Compound & Case & Functional & Strain normal to the (0001) plane [%] \\
\hline
2H-CuO2Sc & +0.8% biaxial strain in the (0001) plane & GGA-PBE & -0.428 \\